Within HISS, interstitial O near the interface of SiO2 on 4H-SiC(11-20) (1.7 Å into the 4H-SiC from interface 2, bonded to 3 Si at charge +2, bonded to 1 C + 1 Si at charge -2) (remark: one site in one model; shallow levels aren't counted; includes a wider rearrangement of the stack; the defect moves or rebonds away from this site) is found to have a most stable defect charge state at the valence-band edge of 4H-SiC of 2 e and a stable charge state for E_F at the 4H-SiC conduction band minimum of -2 e.